r²SCAN run on PuCsO2 (R-3m, No. 166) finished: electronic density of states N(EF) with SO coupling = 0.14 per eV per atom
r²SCAN run on BaAu4Al (C2/m) finished: average partial charge on barium by Bader partitioning = 1.38 e, average partial charge on gold by Bader partitioning = -0.84 e, average partial charge on aluminum by Bader partitioning = 1.96 e
r2SCAN+rVV10 run on NbAg2RbBr8 (P-1, No. 2) finished: electron effective mass m* along a direction tilted 21° from the reciprocal axis a* = 0.56 m_e, electron m* at 11° relative to [111] = 0.86 m_e, electron m* at 23° relative to [01−1] = 2.8 m_e
r²SCAN run on Zn3Pt4YSr2 (P-4m2, No. 115) finished: CIE L* = 79, CIE 1976 a* coordinate = 0.00, b* value = 10, CIELAB chroma C* = 10
r²SCAN run on Ag4LaCa (Imm2, No. 44) finished: unscreened Drude plasma energy = 3.91 eV, lowest of the three principal unscreened plasma energies = 3.41 eV, energy of the lowest plasmon mode = 9.58 eV, −ε′/ε″ (633 nm) = 0.82, solar absorptivity of the opaque material = 35 %, luminous transmittance of a 10 nm thick film = 40 %
HSE run on AuRb2Fr3Sb2 (R-3m, No. 166) finished: theoretical band-gap energy = 1.3 eV
r²SCAN run on NbZrHf6 (Amm2, No. 38) finished: Hf 5d orbital occupancy per atom = 3.0, normalized first moment of the occupied Hf 5d projected density of states about EF = -1.55 eV, Zr 4d orbital occupancy per atom = 3.1, normalized first moment of the occupied Zr 4d projected density of states about EF = -1.48 eV, Nb 4d orbital occupancy per atom = 4.5, normalized first moment of the occupied Nb 4d projected density of states about EF = -1.48 eV
r2SCAN+U+rVV10 run on CsGeVI6 (C2, No. 5) finished: average partial charge on cesium by Bader partitioning = 0.85 e, average partial charge on germanium by Bader partitioning = 0.78 e, average partial charge on vanadium by Bader partitioning = 1.44 e, average partial charge on iodine by Bader partitioning = -0.51 e
r²SCAN run on Ca6SrBa12 (R-3, No. 148) finished: volume per atom = 60 Å³/atom
r2SCAN+U run on MoCr3La2Sr2O12 (C2/m, No. 12) finished: mh* (∥ b) = 1.3 m_e, hole mass 3° off [101] = 11 m_e
r²SCAN run on Ba2IrN2 (I4/mmm) finished: dNN(Ir–N) = 1.83 Å, dNN(Ba–N) = 2.78 Å
r²SCAN run on Ca6Ge2N (Fm-3m) finished: bulk modulus divided by modulus of rigidity = 1.12, longitudinal sound velocity = 5.54 km/s, transverse sound velocity = 3.54 km/s, mean sound speed = 3.89 km/s, Debye temperature (ΘD) = 397 K, minimum lattice contribution to the thermal conductivity = 0.83 W m⁻¹ K⁻¹